DFT results

Q: What does WC give for hexagonal Tl3Mg (space group No. 194) (-3% uniaxial strain parallel to [11-20]) (remark: doubtful)?
A: The density of states within about 0.2 eV of the Fermi level is 0.464 states/eV per atom.